Simulation summary

With SevenNet-0 (machine-learned potential), we obtain for GaMg₂ (C2/m) a structural energy difference relative to the P6̄2c form of 55.63 meV atom⁻¹.
With PET-OMat-S (machine-learned potential), we obtain for S₄SnTi (P4̄m2) a formation energy of -0.79 eV atom⁻¹.
With PBEsol, we obtain for Al₂As₃Ga₅Sb₄ (R3m) an average volume per atom of 26.3 Å³/atom.
With r2SCAN+rVV10, we obtain for BiI₆KMg (P312) ((0001) biaxial strain, ε = +1%) an average volume per atom of 42.8 Å³/atom.
With r²SCAN, we obtain for FeLuSi (I4/mmm) (remark: doubtful: it relaxed to a cell whose proportions differ from the given one's by over 8%) a magnetization M of 0.68 μB per atom.
With DD-PBE0, we obtain for C₄F₆ (R3̄m) a calculated bandgap energy of 11.01 eV.
With PBEsol, we obtain for δ-Al₃Pd₂ (ε_[11̄00] = +2%, uniaxial) a calculated bandgap energy of 0.00 eV.
Calculations on Pt₂S₃Se₃Sn (P3m1) ((0001) biaxial strain, ε = -2.4%) with DD-RSH-CAM+SOC yield a calculated bandgap energy of 1.04 eV.